DFT results

crystal	space group	case	method	remark	result
As1 Ba2	I4/mmm	ε_biax = +3% in the (100) plane, all other strains zero	HSE06	-	calculated electronic band gap 0.0 eV
Au1 Nb2	I4/mcm	-	r²SCAN+SOC	-	electronic density of states near the Fermi level (within about 0.2 eV) 0.902 states/eV per atom
Br4 Cs1 K1 Pd1	I-4m2	-	HSE06	-	volumetric mass density 3.500 g/cm3; average nearest-neighbor distance 2.786 Å; unit cell dimension a 7.784 Å; c-axis length 9.364 Å; mean bond length at the Cs site for 8-fold coordination 3.626 Å; mean bond length at the K site for 8-fold coordination 3.626 Å
I5 Li1 Na1 Rb3	Imm2	-	GGA-PBEsol	-	shear modulus (VRH average) 6.71 GPa; VRH Young's modulus 17.29 GPa; maximum zone-centre vibrational frequency of the computational cell 275.4 1/cm; ΔH_mix relative to Rb₃Li₂I₅ (Immm) and Rb₃Na₂I₅ (Immm) 6.017 meV per atom; Poisson's ratio from the Hill-averaged bulk and shear moduli 0.289; isotropic aggregate VP 2.388 km/s
Ba1 O6 Pd1 Sr1 Zr1	F-43m	-	r²SCAN+D3(BJ)	-	maximum zone-centre vibrational frequency of the computational cell 796.5 1/cm
HgCd3O4	Pmmm	-	r²SCAN	-	lowest zone-center optical phonon frequency (negative if imaginary) 73.10 1/cm
As2 Ga5 P1 Sb2	Imm2	-	PET-OMat-S (machine-learned potential)	-	K0 55 GPa
Ca1 P4 Sr2 Zn2	C2/m	-	PBEsol+D3(BJ)	doubtful: it includes the strain energy of another functional's geometry	ΔH_mix relative to Sr₃Zn₂P₄ (C2/m) and Ca₃Zn₂P₄ (C2/m) -10.82 meV per atom
Cd4 S1 Se1 Te2	Pmm2	-	rVV10	-	electronic density of states near the Fermi level (within about 0.2 eV) 0.361 states/eV per atom
Al3 B1 Ga1 P5	R3m	ε_biax = +2% in the (0001) plane	GGA-PBEsol	without LO-TO splitting	highest Γ-point phonon frequency 718 1/cm
C5 Nb1 Si3 Ta1	P3m1	-	r²SCAN	doubtful: the average over energy may be far from the value at the Fermi level itself, and can even change the other way	electronic density of states near the Fermi level (within about 0.2 eV) 0.315 states/eV per atom
Br3 Fr2 K1	P-3m1	-	GGA-PBEsol	-	mean atomic volume 44 A^3/atom
Sr2AgAs	Fm-3m	-	GGA-PBEsol	-	K0 42 GPa
Al4 Cu1 Rh1	P4/mcc	-	GGA-PBEsol	-	mean atomic volume 15 A^3/atom
Co3PtNi2	P3m1	-	LAK	-	electronic density of states near the Fermi level (within about 0.2 eV) 0.819 states/eV per atom; DOS spin polarization near EF -68.98 %; highest spin moment of any atom 2.031 μB
Ti4SnGeAs2Te4	I-42m	-	LDA	-	electronic density of states near the Fermi level (within about 0.4 eV) 0.569 states/eV per atom